First-principles data

Y2AlInI8 (P-1) / r2SCAN+rVV10 / frequency of the lowest Γ-point optical mode (negative values denote imaginary frequencies): 17.22 cm^-1
LaPtGe2Sn (I4mm) / rev-vdW-DF2 / electronic density of states near the Fermi level (within about 0.2 eV): 0.284 states/eV per atom
Hf2Si (I4/mcm), -1% uniaxial strain along [110] / PBEsol / electronic density of states near the Fermi level (within about 0.2 eV): 0.420 states/eV per atom / strain energy E_s: 1.381 meV per atom / uniaxial stress (tension positive): -2.387 GPa
Cs2KGaF6 (Fm-3m) / PBEsol / frequency of the lowest Γ-point optical mode (negative values denote imaginary frequencies): 60.97 cm^-1
KYS2 (R3m) / PBEsol / frequency of the lowest Γ-point optical mode (negative values denote imaginary frequencies): 95.43 cm^-1 / average high-frequency dielectric constant: 4.972 / average κ_L at 300 K: 4.534 W m-1 K-1 / κ_L perpendicular to c at 300 K: 5.691 W m-1 K-1 / c-axis phonon thermal conductivity κ_ph at T = 300 K: 2.219 W m-1 K-1 / directionally averaged lattice thermal conductivity at 300 K without isotope scattering: 4.566 W m-1 K-1
NaPtAgGe2 (I-4m2) / HSE06 / bulk modulus: 73 GPa
Mg3Cd2ZnTe6 (P-4m2) / PBEsol / C13: 33.95 GPa / C33: 51.21 GPa / C44: 18.20 GPa / Poisson's ratio ν_H in the Hill approximation: 0.346 / speed of sound (longitudinal, polycrystalline): 3.484 km/s / transverse acoustic velocity v_T in polycrystalline form: 1.692 km/s
GaSc4InN6 (P3m1) / TASK / calculated smallest direct gap: 1.896 eV
HfGe (Cmcm) / MS-B86bl / formation energy: -0.69 eV/atom
CSi7 (Amm2) / LDA / electronic density of states near the Fermi level (within about 0.2 eV): 0.106 states/eV per atom
AlGa2PAs2 (I-4m2) / HSEsol / calculated bandgap: 2.00 eV
Rb2Sb2STe2Se (P1) / r2SCAN / cell volume per atom: 39.7 Å^3/atom
TiTaCd2 (P4/mmm) / PBEsol (remark: without LO-TO splitting) / ω_max(Γ): 217 cm^-1
TaTiC (Cm) / HSE06 / formation energy: -0.69 eV/atom
BaCu4As2 (Cmmm), +1.2% equibiaxial strain in (100) / HSE06 (remark: doubtful) / strain energy E_s: 2.397 meV per atom
WAl (P4/mmm) / AM05 / frequency of the lowest Γ-point optical mode (negative values denote imaginary frequencies): 196.5 cm^-1